Computed values

Within r²SCAN shifted to the HSE06 gap, PdMgCsF6 [Imma] is found to have a calculated offset of the absorption onset above the band gap of 0.14 eV, a threshold energy for direct absorption of 10 per micrometer of 3.25 eV, a direct absorption coefficient at 589 nm of 0.00 per μm and a limiting efficiency of a 0.5-micrometre-thick solar cell based on the direct absorption spectrum of 4.6 %. Within r²SCAN shifted to the HSE06 gap, HfCaLi2Se4 [P2/m] is found to have a calculated offset of the absorption onset above the band gap of 0.18 eV, a threshold energy for direct absorption of 10 per micrometer of 3.13 eV, a direct absorption coefficient at 589 nm of 1.9 per μm and a limiting efficiency of a 0.5-micrometre-thick solar cell based on the direct absorption spectrum of 22.9 %.